DFT results

* TiNb₄Ge₃ in I4/mcm: DFT-PBEsol (remark: without LO-TO splitting) top zone-centre optical mode 353 cm-1
* CsPbBiCl₆ in P312: PET-OMat-S (machine-learned potential) (remark: without LO-TO splitting) top zone-centre optical mode 233 cm-1
* La₆P₅S in C2/m: DFT-PBEsol (remark: without LO-TO splitting) top zone-centre optical mode 273 cm-1
* Ca₆GaAl in I4/mmm: MACE-MPA-0 (machine-learned potential) (remark: without LO-TO splitting) top zone-centre optical mode 193 cm-1
* Pt₈Sn in I4/mmm: SevenNet-l3i5 (machine-learned potential) (remark: without LO-TO splitting) top zone-centre optical mode 152 cm-1
* Sc₅BiTe₄ in Immm: DFT-PBEsol (remark: without LO-TO splitting) top zone-centre optical mode 219 cm-1
* In₃Ga₂As₂Sb₃ in I-4m2: DFT-PBEsol (remark: without LO-TO splitting) top zone-centre optical mode 222 cm-1
* Sr₂Au₂Al in Fdd2: DFT-PBEsol (remark: without LO-TO splitting) top zone-centre optical mode 289 cm-1
* ZrTi2Ru3 in P4/mmm: DFT-PBEsol (remark: without LO-TO splitting) top zone-centre optical mode 345 cm-1
* Nb₂Co₂In in P4/mbm: PET-OMat-S (machine-learned potential) (remark: without LO-TO splitting) top zone-centre optical mode 279 cm-1
* Pb₂SnSTe₂ in P3m1: DFT-PBEsol (remark: without LO-TO splitting) top zone-centre optical mode 176 cm-1
* Mg₄Pt₂PdAu in R-3m: PET-OMat-S (machine-learned potential) (remark: without LO-TO splitting) top zone-centre optical mode 288 cm-1
* Ti3Fe2Ga in P4/mmm: DFT-PBEsol (remark: without LO-TO splitting) top zone-centre optical mode 341 cm-1
* Au3Sn3Bi in R-3: DFT-PBEsol (remark: without LO-TO splitting) top zone-centre optical mode 148 cm-1
* V₂WSi₂ in P4/mbm: PET-OMAD-S (machine-learned potential) (remark: without LO-TO splitting) top zone-centre optical mode 501 cm-1
* Y₂O₂BrI in P4mm: rVV10 (remark: without LO-TO splitting) top zone-centre optical mode 511 cm-1